Computed values

With r2SCAN-D4//ωB97X-D3(BJ), we obtain for the gas-phase DEA reaction Co(O)H + e⁻ → CoO + H⁻ (remark: not checked against measurements; the double hybrid and the other functionals disagree) a reaction threshold energy from thermochemistry at 0 K of 1.86 eV.
With B2GP-PLYP-D3(BJ)//ωB97X-D3(BJ), we obtain for the gas-phase dissociative electron attachment e⁻ + Ga(CH2SiMe3)Cl2 → GaCl2 + CH2SiMe3⁻ (remark: not checked against measurements) a reaction threshold energy from thermochemistry at 0 K of 2.54 eV.
With ωB97M-V//ωB97X-D3(BJ), we obtain for the gas-phase DEA reaction RhClBr2 + e⁻ → RhBr2 + Cl⁻ (remark: not checked against measurements; a ground state's spin is unsure) a reaction threshold energy from thermochemistry at 0 K of -1.49 eV.
With r2SCAN-D4//ωB97X-D3(BJ), we obtain for the gas-phase dissociative ionization e⁻ + MoO2EtCl → MoO2Et⁺ + Cl + 2 e⁻ (remark: not checked against measurements) a reaction threshold energy from thermochemistry at 0 K of 12.58 eV.
With r2SCAN-D4//ωB97X-D3(BJ), we obtain for the gas-phase dissociative electron attachment e⁻ + HfCpMe2 → HfCpMe + CH3⁻ (remark: not checked against measurements) a reaction threshold energy from thermochemistry at 0 K of 3.19 eV.
Calculations on the gas-phase reaction e + ZrI4 → ZrI3 + I⁺ + 2e with r2SCAN-D4//ωB97X-D3(BJ) (remark: not checked against measurements; includes a large, rough spin-orbit shift) yield a reaction threshold energy from thermochemistry at 0 K of 13.79 eV.
Calculations on the gas-phase dissociative ionization e⁻ + RhCp(C2H4)(CO) → RhCp(CO)⁺ + C2H4 + 2 e⁻ with ωB97M-V//ωB97X-D3(BJ) (remark: not checked against measurements) yield a reaction threshold energy from thermochemistry at 0 K of 8.63 eV.
Calculations on the gas-phase dissociative ionization e⁻ + SMe → H2CS + H⁺ + 2 e⁻ (parent molecule: methanethiyl radical) with ωB97M-V//ωB97X-D3(BJ) (remark: not checked against measurements) yield a reaction threshold energy from thermochemistry at 0 K of 15.68 eV.
With CCSD(T)//ωB97X-D3(BJ), we obtain for the gas-phase DEA reaction RuHF3 + e⁻ → RuF3 + H⁻ (remark: not checked against measurements; a ground state's spin is unsure) a reaction threshold energy from thermochemistry at 0 K of 1.60 eV.
Calculations on the gas-phase reaction e + ScCl2I → ScClI + Cl⁺ + 2e with CCSD(T)//ωB97X-D3(BJ) (remark: not checked against measurements) yield a reaction threshold energy from thermochemistry at 0 K of 18.25 eV.
With ωB97M-V//ωB97X-D3(BJ), we obtain for the gas-phase DEA reaction CF3CO + e⁻ → CF3C + O⁻ (parent molecule: trifluoroacetyl radical) (remark: not checked against measurements) a reaction threshold energy from thermochemistry at 0 K of 6.59 eV.
Calculations on the gas-phase dissociative ionization e⁻ + Co(CO)2 → Co(CO) + CO⁺ + 2 e⁻ with B2GP-PLYP-D3(BJ)//ωB97X-D3(BJ) (remark: not checked against measurements; the double hybrid and the other functionals disagree; spin-contaminated) yield a reaction threshold energy from thermochemistry at 0 K of 16.85 eV.
Calculations on the gas-phase dissociative electron attachment e⁻ + HfCl(OMe) → HfCl⁻ + OCH3 with B2GP-PLYP-D3(BJ)//ωB97X-D3(BJ) (remark: not checked against measurements; the spin-orbit correction may lower a closed shell slightly too much) yield a reaction threshold energy from thermochemistry at 0 K of 5.15 eV.
Calculations on the gas-phase dissociative electron attachment e⁻ + Ru(C2Me2)(CO)4 → Ru(CO)4⁻ + MeC≡CMe (C2Me2: 2-butyne) with r2SCAN-D4//ωB97X-D3(BJ) (remark: not checked against measurements) yield a reaction threshold energy from thermochemistry at 0 K of -1.00 eV.
With B2GP-PLYP-D3(BJ)//ωB97X-D3(BJ), we obtain for the gas-phase dissociative ionization e⁻ + MoHF4 → MoHF3⁺ + F + 2 e⁻ (remark: not checked against measurements) a reaction threshold energy from thermochemistry at 0 K of 13.33 eV.
With ωB97M-V//ωB97X-D3(BJ), we obtain for the gas-phase dissociative ionization e⁻ + SiO(OH)2 → SiO(OH)⁺ + OH + 2 e⁻ (remark: not checked against measurements) a reaction threshold energy from thermochemistry at 0 K of 14.50 eV.
Calculations on electron-impact ion-pair formation from gas-phase GeCl2Br giving GeClBr⁺ and Cl⁻ with PBE0-D3(BJ)//ωB97X-D3(BJ) (remark: not checked against measurements) yield a reaction threshold energy from thermochemistry at 0 K of 8.33 eV.
With PBE0-D3(BJ)//ωB97X-D3(BJ), we obtain for dissociative ionization of gas-phase Sn(O)H by electron impact to give SnH⁺ + O + 2e⁻ (remark: not checked against measurements) a reaction threshold energy from thermochemistry at 0 K of 10.91 eV.
With ωB97M-V//ωB97X-D3(BJ), we obtain for the gas-phase DEA reaction OsOF + e⁻ → OsF + O⁻ (remark: not checked against measurements; includes a large, rough spin-orbit shift) a reaction threshold energy from thermochemistry at 0 K of 4.42 eV.
With ωB97M-V//ωB97X-D3(BJ), we obtain for the gas-phase ion-pair formation e⁻ + MgMeCl → MgCl⁺ + CH3⁻ + e⁻ (remark: not checked against measurements) a reaction threshold energy from thermochemistry at 0 K of 10.40 eV.
With CCSD(T)//ωB97X-D3(BJ), we obtain for the gas-phase DEA reaction CHClBrI + e⁻ → CHBrI + Cl⁻ (remark: not checked against measurements) a reaction threshold energy from thermochemistry at 0 K of -0.41 eV.
With ωB97M-V//ωB97X-D3(BJ), we obtain for the gas-phase ion-pair formation e⁻ + ZrCp(NH2)3 → Zr(NH2)3⁺ + Cp⁻ + e⁻ (remark: not checked against measurements) a reaction threshold energy from thermochemistry at 0 K of 8.08 eV.
Calculations on dissociative electron ionisation of an isolated SiCl2(NCO) molecule into SiCl2⁺, neutral NCO and 2 outgoing electrons with B2GP-PLYP-D3(BJ)//ωB97X-D3(BJ) (remark: not checked against measurements) yield a reaction threshold energy from thermochemistry at 0 K of 12.81 eV.
Calculations on the gas-phase dissociative electron attachment e⁻ + HNEt2 → NHEt + C2H5⁻ (parent molecule: diethylamine) with r2SCAN-D4//ωB97X-D3(BJ) (remark: not checked against measurements) yield a reaction threshold energy from thermochemistry at 0 K of 3.50 eV.
With B2GP-PLYP-D3(BJ)//ωB97X-D3(BJ), we obtain for the gas-phase dissociative ionization e⁻ + GeH2Ph → GeHPh⁺ + H + 2 e⁻ (remark: not checked against measurements) a reaction threshold energy from thermochemistry at 0 K of 10.15 eV.
Calculations on the gas-phase dissociative electron attachment e⁻ + PH2(NEt2) → PH2 + NEt2⁻ with r2SCAN-D4//ωB97X-D3(BJ) (remark: not checked against measurements) yield a reaction threshold energy from thermochemistry at 0 K of 1.81 eV.
Calculations on the gas-phase dissociative ionization e⁻ + RuCpCl(CO) → RuCp(CO)⁺ + Cl + 2 e⁻ with r2SCAN-D4//ωB97X-D3(BJ) (remark: not checked against measurements) yield a reaction threshold energy from thermochemistry at 0 K of 10.73 eV.
With CCSD(T)//ωB97X-D3(BJ), we obtain for dissociative ionization of gas-phase SnF2(OH) by electron impact to give SnF(OH)⁺ + F + 2e⁻ (remark: not checked against measurements) a reaction threshold energy from thermochemistry at 0 K of 13.00 eV.
With B2GP-PLYP-D3(BJ)//ωB97X-D3(BJ), we obtain for the gas-phase dissociative ionization e⁻ + TeH(tBu) → TeH⁺ + tBu + 2 e⁻ (remark: not checked against measurements) a reaction threshold energy from thermochemistry at 0 K of 10.97 eV.
Calculations on the gas-phase dissociative ionization e⁻ + SiF2Cl2 → SiFCl2⁺ + F + 2 e⁻ with PBE0-D3(BJ)//ωB97X-D3(BJ) (remark: not checked against measurements) yield a reaction threshold energy from thermochemistry at 0 K of 14.74 eV.
With PBE0-D3(BJ)//ωB97X-D3(BJ), we obtain for the gas-phase dissociative electron attachment e⁻ + GeOBr → GeBr + O⁻ (remark: not checked against measurements) a reaction threshold energy from thermochemistry at 0 K of 2.64 eV.
Calculations on the gas-phase reaction e + CH2FCHF → CH2FCH + F⁺ + 2e (parent molecule: 1,2-difluoroethyl radical) with B2GP-PLYP-D3(BJ)//ωB97X-D3(BJ) (remark: not checked against measurements; a ground state's spin is unsure) yield a reaction threshold energy from thermochemistry at 0 K of 22.53 eV.